L10 PdCd / r2SCAN meta-GGA / magnetic moment per atom: 0.00 μ_B/atom
orthorhombic ScCoAl (space group Cmcm) / DFT (PBE) / magnetic moment per atom: 0.00 μ_B/atom
orthorhombic Cr₂IrB₂ (space group Cmmm), nonmagnetic calculation / r2SCAN meta-GGA / formation energy from the elements: -0.29 eV atom⁻¹
Sr4Cu3ScO8 (space group I4/m) / a study of an altermagnet's splitting in HSE06 (with r2SCAN+U's k-mesh correction) (remark: from a coarse k-mesh) / average altermagnetic splitting ⟨ΔE⟩ from HSE06: 0.119 eV
orthorhombic KMn₃O₆ (space group Cmcm) / DFT (PBE) / formation energy from the elements: -1.74 eV atom⁻¹
hexagonal LiBC (space group P6₃/mmc) / diffusion Monte Carlo on cohesion (with LDA's fixed nodes) / atomisation energy per atom calculated with diffusion QMC: 5.51 eV atom⁻¹
monoclinic Y₂CuFeO₆ (space group P2₁/c) / r2SCAN+U / crystallographic density Dx: 5.93 g/cm³ / energy above the lowest-energy combination of other phases: 8 meV per atom
hexagonal Be₃HfSiS₇ (space group P6₃) / a learned potential, on a structure that the potential relaxed and DFT didn't / MLIP-relaxed volume (no DFT relaxation): 18.02 Å3/atom / MLFF formation energy E_form of the MLFF-optimised structure without DFT re-optimisation: -1.097 eV atom⁻¹ / ΔE_MLIP vs. competing phases (MLIP-relaxed, not DFT-relaxed): 208 meV per atom
ThNF (space group R-3m) / an optimally tuned hybrid (PBE-based) / tuned fraction of short-range exact exchange: 17.3 % / spread of the WF selected for tuning: 2.72 Å²
monoclinic Li₈GdAg (space group C2/m) / r2SCAN meta-GGA / magnetic moment per atom: 0.00 μ_B/atom
monoclinic ordered Rb₀.₄Li₀.₆I (space group C2/m) / r2SCAN+rVV10 / V/N: 35.4 Å3/atom
RbAg3Br4 (space group I-42m) / r2SCAN meta-GGA / magnetic moment per atom: 0.00 μ_B/atom
trigonal SrCd₂I₆ (space group P-31m) / r2SCAN+rVV10 / magnetic moment per atom: 0.00 μ_B/atom
CsNa2BeCl5 (space group I4/mcm) / r2SCAN+rVV10 / V/N: 24.1 Å3/atom
TiFe6Ge6 (space group P6/mmm) / r2SCAN meta-GGA / formation energy from the elements: -0.15 eV atom⁻¹
Lu2InN3 (space group P-3m1) / G₀W₀@r2SCAN, before the exciton / calculated G₀W₀ quasiparticle gap (excitonic effects neglected): 2.19 eV
SrTiN2 (space group P4/nmm) / DFT (PBE) / crystallographic density Dx: 4.62 g/cm³ / energy above the lowest-energy combination of other phases: -142 meV per atom / cohesive energy: 5.72 eV atom⁻¹
hexagonal GdAuCd (space group P-62m) / r2SCAN meta-GGA / V/N: 23.1 Å3/atom
monoclinic K₃Cu₃MnF₁₂ (space group C2/c) / HSE06 hybrid DFT / V/N: 14.1 Å3/atom
perovskite HgMnO₃ / r2SCAN+U / crystallographic density Dx: 9.39 g/cm³ / energy above the lowest-energy combination of other phases: 134 meV per atom
tetragonal Rb₂NiCl₅ (space group P4/mmm) / r2SCAN+U+rVV10 / formation energy from the elements: -1.49 eV atom⁻¹
orthorhombic MnICl (space group Pmn2₁) / r2SCAN+U+rVV10 / formation energy from the elements: -1.16 eV atom⁻¹
gamma-MnO₂ (space group C2/m) / the filling of voids (a learned potential's choice of filling) / incorporated Li content x (atoms/f.u.): 0.33
cubic Cu₃Tc₄O₁₂ (space group Im-3), nonmagnetic calculation / r2SCAN meta-GGA / shear elastic modulus: 109 GPa / Young modulus: 285 GPa